Within r2SCAN, HfVO$_{4}$ (#65) (+2.25% axial strain in the [001] direction) is found to have a maximum local spin moment of 1.021 Bohr magnetons.